Computed values

With r²SCAN, we obtain for AuPd (space group Imma) a ΔE relative to the R-3m configuration of -9.722 meV per atom. With SevenNet-0 (machine-learned potential), we obtain for CoNiSi₄ (space group P4/mmm) a ΔE relative to the R-3m configuration of 0.365 meV per atom. Calculations on Pb2SeTe (space group C2/m) (P2/m order with 50% unlike pairs) with LDA (remark: doubtful: it includes the strain energy of another functional's geometry) yield a ΔE relative to the R-3m configuration of 0.015 meV per atom. With PET-OMAD-S (machine-learned potential), we obtain for MgAl (space group P4/mmm) a ΔE relative to the R-3m configuration of -29.27 meV per atom. With SevenNet-l3i5 (machine-learned potential), we obtain for NaS₂Sn (space group P4/mmm) a ΔE relative to the R-3m configuration of 26.71 meV per atom. Calculations on C₂TaW (space group Fd-3m) with PW91 (remark: doubtful: it includes the strain energy of another functional's geometry) yield a ΔE relative to the R-3m configuration of 0.759 meV per atom. With GGA-PBE, we obtain for C₂TaTi (space group Fd-3m) (remark: doubtful: it includes the strain energy of another functional's geometry) a ΔE relative to the R-3m configuration of 0.081 meV per atom. With LDA, we obtain for ordered Sc₀.₅Ga₀.₅N (space group P4/mmm) (remark: doubtful: it includes the strain energy of another functional's geometry) a ΔE relative to the R-3m configuration of 61.30 meV per atom. Calculations on BaSrO2 (space group R-3m) (P2/m order) with LAK (remark: doubtful: it includes the strain energy of another functional's geometry) yield a ΔE relative to the R-3m configuration of -0.033 meV per atom. Calculations on AgIn (space group P2/m) with GGA-PBEsol (remark: doubtful) yield a ΔE relative to the R-3m configuration of -8.383 meV per atom. With MACE-MPA-0 (machine-learned potential), we obtain for PbS₂Sn (space group Imma) a ΔE relative to the R-3m configuration of 0.577 meV per atom. Calculations on PdPt (space group Fd-3m) with PET-MAD-S 1.6 (machine-learned potential) yield a ΔE relative to the R-3m configuration of -0.198 meV per atom. With GGA-PBE, we obtain for ordered SnS₀.₅Se₀.₅ (space group Fd-3m) a ΔE relative to the R-3m configuration of -0.008 meV per atom. Calculations on CoRh (space group Fd-3m) with GGA-PBE (remark: doubtful: it includes the strain energy of another functional's geometry) yield a ΔE relative to the R-3m configuration of -12.81 meV per atom. With GGA-PBEsol, we obtain for LiSbTe₂ (space group Imma) a ΔE relative to the R-3m configuration of 30.16 meV per atom. Calculations on C₂HfNb (space group Fd-3m) with r²SCAN (remark: doubtful: it includes the strain energy of another functional's geometry) yield a ΔE relative to the R-3m configuration of -0.617 meV per atom. With MACE-MPA-0 (machine-learned potential), we obtain for CoFe (space group Fd-3m) a ΔE relative to the R-3m configuration of -0.293 meV per atom. Calculations on TiVC2 (space group P4/mmm) with r²SCAN (remark: doubtful: it includes the strain energy of another functional's geometry) yield a ΔE relative to the R-3m configuration of 26.02 meV per atom. With optB88-vdW, we obtain for ordered Mg₀.₅Zn₀.₅O (space group Fd-3m) (remark: doubtful: it includes the strain energy of another functional's geometry) a ΔE relative to the R-3m configuration of 0.257 meV per atom. With GGA-PBE, we obtain for C₂ScTa (space group Fd-3m) (remark: doubtful: it includes the strain energy of another functional's geometry) a ΔE relative to the R-3m configuration of 0.125 meV per atom. Calculations on GaLiO₂ (space group Fd-3m) with GGA-PBEsol yield a ΔE relative to the R-3m configuration of 1.608 meV per atom. Calculations on CoCu (space group P4/mmm) with WC (remark: doubtful: it includes the strain energy of another functional's geometry) yield a ΔE relative to the R-3m configuration of 38.47 meV per atom. Calculations on C₂NbTi (space group P4/mmm) with PET-OMat-S (machine-learned potential) yield a ΔE relative to the R-3m configuration of 5.926 meV per atom. With MS2, we obtain for ordered PbS₀.₅Se₀.₅ (space group Fd-3m) (remark: doubtful: it includes the strain energy of another functional's geometry) a ΔE relative to the R-3m configuration of -0.065 meV per atom.